Simulation summary

Q: What does r²SCAN+rVV10+SOC give for ordered Cu2ZnSiSe0.5S3.5 (Pm) (remark: doubtful: it includes the strain energy of another functional's geometry)?
A: The mixing enthalpy with respect to Pmn21 Cu2ZnSiS4 and Pmn21 Cu2ZnSiSe4 is 4.846 meV/atom.